DFT results

formula; symmetry; theory; largest principal Born effective charge of Ti [e]
Li2MnTi3O8; P31c; derived from Berry phases for the Born charges (r2SCAN+U); 7.25
NaGdTiO4; Pbcm; derived from Berry phases for the Born charges (r2SCAN+U); 5.44